Sn2GeO6 in Pbcn, #60
functional: r2SCAN+rVV10
formation energy: -1.9 eV/atom

K2MgSn in Cmcm, #63
functional: DFT-r2SCAN
formation energy: -0.2 eV/atom

ZrC53 in F-43m, #216
functional: DFT-r2SCAN
formation energy: 0.4 eV/atom

TiNb2MoC4 in P21/m, #11
functional: DFT-r2SCAN
formation energy: -0.6 eV/atom